Calculated properties

Compound, Case, Theory, Remark, Mean Born effective charge Z*_aa of Ti [e], Average Ti Born charge Z* parallel to b [e], ⟨Z*_cc⟩ of Ti [e], Mean Born effective charge Z*_aa of O [e], Average O Born charge Z* parallel to b [e], ⟨Z*_cc⟩ of O [e]
Ca-substituted Ruddlesden-Popper Sr5Ti4O13 (2 Ca on Sr sites per 2 f.u.), "lowest arrangement found, stress-free, space group Cc, the ideal Ruddlesden-Popper cell's axes a ≤ b", PBEsol on r2SCAN+rVV10 geometries, not checked against measurements, 7.04, 7.04, 6.38, -3.12, -3.12, -2.98